| Compound | Symmetry | System | Theory | Result | measured |
|---|---|---|---|---|---|
| KBrF6 | F-43m | - | PBE0 | calculated least direct gap 6.06 eV; density 2.46 g/cm³; energy above competing phases 24 meV/atom | - |
| orthorhombic calcium hafnium oxide (CaHf2O5) | #44 | - | r2SCANh | calculated least direct gap 5.02 eV; density 7.93 g/cm³; energy above competing phases 92 meV/atom | - |
| tetragonal Li9SbAs2 | #139 | - | HSE06 | calculated least direct gap 1.87 eV; density 3.05 g/cm³; energy above competing phases 24 meV/atom | - |
| monoclinic hafnium zirconium bromide (HfZrBr4) | #11 | - | HSE06 | calculated least direct gap 0.97 eV | - |
| monoclinic Ni(NH3)2Cl2 | #8 | - | HSE06+D3 | calculated least direct gap 4.39 eV; density 2.29 g/cm³ | - |
| rhombohedral rubidium sodium lutetium oxide (Rb3Na2Lu5O10) | #166 | - | HSE06 | calculated least direct gap 5.27 eV | - |
| defect chalcopyrite ZnGa2Se4 | - | - | r2SCANh | calculated least direct gap 2.63 eV; density 5.12 g/cm³; energy above competing phases -27 meV/atom | band gap = 2.2 eV (defect chalcopyrite, 298 K, approximate), density = 5.21 g/cm³ (defect chalcopyrite, structure uncertain) |
| tetragonal intermetallic BaSr4PbBi2 | #119 | - | HSE06 | calculated least direct gap 1.02 eV | - |
| Li5Ca3MnN6 | R3 | - | r2SCAN | calculated least direct gap 0.76 eV | - |
| cubic cesium cobalt fluoride (Cs3CoF5) | #215 | - | HSE06 | calculated least direct gap 4.70 eV | - |
| orthorhombic lutetium scandium oxide (LuScO3) | #62 | - | HSE06 | calculated least direct gap 6.54 eV; density 7.46 g/cm³; energy above competing phases 52 meV/atom | - |
| PbTa2O6 | P63/mcm | - | r2SCAN | calculated least direct gap 3.67 eV | - |
| double perovskite Sr2FeSbO6 | #14 | - | r2SCAN+U | calculated least direct gap 2.06 eV | - |
| orthorhombic sodium platinum oxide (Na2PtO2) | #71 | - | HSE06 | calculated least direct gap 3.22 eV; density 6.66 g/cm³; energy above competing phases -74 meV/atom | - |
| monoclinic Ti2N2IF | #15 | - | r2SCAN+rVV10 | calculated least direct gap 0.94 eV | - |
| LuMgBC2 | R3m | - | r2SCAN | calculated least direct gap 1.73 eV | - |
| orthorhombic Lu2H2TeSe | #26 | - | HSE06 | calculated least direct gap 2.41 eV | - |
| Nb2SiTe4 | P21/c | no spin | r2SCAN+rVV10 | calculated least direct gap 0.47 eV | - |
| RbAgHgTe2 | Cccm | - | HSEsol | calculated least direct gap 1.33 eV; density 6.75 g/cm³; energy above competing phases 15 meV/atom | - |
| CsHSO4 | P-1 | - | HSE06 | calculated least direct gap 7.43 eV | - |
| monoclinic intermetallic Cs2TlSn2 | #15 | - | PBE | calculated least direct gap 0.92 eV | - |
| monoclinic BaB2O4 | #5 | - | HSE06 | calculated least direct gap 6.46 eV | - |
| orthorhombic Ca2Bi4O7I2 | #35 | - | HSE06 | calculated least direct gap 2.31 eV | - |
| rhombohedral bismuth sulfide (Bi4S3) | #160 | - | HSE06 | calculated least direct gap 1.64 eV | - |